PBEsol (partly with r2SCAN force constants) + T-matrix and Boltzmann transport run on indium gallium zinc oxide (#160), calcium on the indium site (Ca_In), ordered model, q = -1, n_def = 1×10²⁰ cm⁻³, T = 300 K, BTE-RTA without phonon-carrier scattering (remark: the same calculation in r2SCAN missed its lab check on dopants that give free carriers; the defect's scattering is probably a little low; the real, disordered material conducts heat much less well) finished: phonon MFP at 50% thermal conductivity accumulation = 180 nm